DFT results

## LiKSiP₂ (C2/m)
r²SCAN results
average QTAIM charge of K: 0.80 e
average QTAIM charge of Li: 0.85 e
average QTAIM charge of Si: 1.85 e
average QTAIM charge of P: -1.75 e

## Ir₃NbLa₂Ge₄ (P4̄m2)
r²SCAN results
resistivity–mean free path product along the worst axis: 29.5 ×10⁻¹⁶ Ω m²